At the r²SCAN+U level, MnTeO3 [P6_3mc, #186] shows a ρ of 4.76 g cm⁻³. At the r²SCAN level, KBeH3 [R3m, #160] shows a total magnetic moment per atom of 0.00 Bohr magnetons per atom. According to r²SCAN, NaCdF3 [Im-3, #204] has a total magnetic moment per atom of 0.00 Bohr magnetons per atom. At the r²SCAN level, Pt8In2P [P4/mmm, #123] shows a K0 of 224 GPa. At the r²SCAN level, TlBiTe2 [R-3m, #166] shows a theoretical electronic band gap of 0.66 eV. At the r²SCAN level, Ca2Y2BeN4 [P4/nmm, #129] shows a theoretical electronic band gap of 0.82 eV. At the r²SCAN level, HfPd6Tl [P-6m2] shows a ρ of 13.10 g cm⁻³, a cohesive energy (E_coh) of 4.64 eV/atom and a density of states at the Fermi level of 0.25 per eV per atom. At the r²SCAN level, LiFePdF6 [P42nm] shows a maximum magnetic moment on an individual atom of 3.99 μB, a saturation magnetisation μ_0M_s of 0.33 T and an energetic preference for ferromagnetism over the lowest-lying alternative ordering of 0.6 meV per magnetic atom. According to r²SCAN, Li3PdZn2 [P4/mmm] (no spin) has an E_f of -0.24 eV/atom. At the r²SCAN+rVV10 level, Li2HfI6 [R3, #146] shows an E_hull (compound itself excluded from the hull) of 35 meV/atom. According to r²SCAN, NaSc2O2N [P-3m1] has an atomic volume of 11.6 Å^3/atom. At the r²SCAN level, Ba2Sc2O5 [P4/mmm] shows a K0 of 116 GPa. At the r²SCAN+rVV10 level, KBa2GaSe4 [I-42m, #121] shows a total magnetic moment per atom of 0.00 Bohr magnetons per atom. According to PBE, K2GeAs2 [Ibam, #72] has a ρ of 3.13 g cm⁻³, an E_hull (compound itself excluded from the hull) of -27 meV/atom and a cohesive energy (E_coh) of 2.69 eV/atom. According to r²SCAN, TiNbZn [P6_3/mmc, #194] has a total magnetic moment per atom of 0.00 Bohr magnetons per atom. At the r²SCAN level, Fe2C [Pnnm, #58] shows a ρ of 7.24 g cm⁻³, an E_hull (compound itself excluded from the hull) of 199 meV/atom, a cohesive energy (E_coh) of 5.45 eV/atom and a density of states at the Fermi level of 0.53 per eV per atom. In the lab, Fe2C (phase not stated) shows a density of 7.16 g/cm³ (X-ray density). At the r²SCAN level, Sr2MgUO6 [I4/m, #87] shows a total magnetic moment per atom of 0.00 Bohr magnetons per atom. At the PBE level, Tl2MnGeTe4 [I-42m, #121] shows a maximum magnetic moment on an individual atom of 4.16 μB, a saturation magnetisation μ_0M_s of 0.00 T and an energetic preference for ferromagnetism over the lowest-lying alternative ordering of -38 meV per magnetic atom. According to r²SCAN, BeInAlS4 [Pnma, #62] has a high-frequency dielectric constant ε∞ (r2SCAN) of 6.28. According to r²SCAN, LiAgS [Fddd, #70] has a total magnetic moment per atom of 0.00 Bohr magnetons per atom. According to AFQMC on cohesion (with the RPA's size correction), cubic CsPbF3 has an AFQMC cohesive energy of 4.00 eV/atom and a relative correlation contribution to the cohesive energy of 37 %. At the r²SCAN level, Ca2MnPtSi [Cmcm, #63] shows an E_f of -0.70 eV/atom. At the r²SCAN level, LaBe2H7 [P21] shows an E_f of -0.30 eV/atom. At the r²SCAN+rVV10 level, RbSc2SbSe5 [P2_1/m, #11] shows an atomic volume of 27.4 Å^3/atom.